First-principles data

When TaKH2Cl8 (P-1) is calculated with r2SCAN+rVV10, the volume is 25.1 Å³ per atom.

We ran r2SCAN on La4RuRh intermetallic (C2/c) and found that its volume is 31.1 Å³ per atom.